Computed values

r²SCAN run on non-crystalline InGaZnO4, O atom (bonded to 1 In and 3 Zn; 3.82 Å from the defect) at interstitial H (charge -1; as H on metal; nearest metals Zn at 1.6 Å, Zn at 1.7 Å, Zn at 3.0 Å, Ga at 3.1 Å and Zn at 3.2 Å) (remark: such values missed their lab check; a learned potential made the glass; usually not the lowest form at this charge) finished: ¹⁷O NMR quadrupolar coupling parameter C_Q = 3.76 MHz, electric-field-gradient (EFG) asymmetry η = 0.85